When the gas-phase ligand-exchange reaction WF6 + Al(CH3)3 → W(CH3)F5 + Al(CH3)2F is calculated with ωB97X-D3(BJ), the ΔSr(T = 298 K, P = 1 bar) is 33.6 J/(mol K) and the ΣZPE(products) − ΣZPE(reactants) is 2.6 kJ/mol.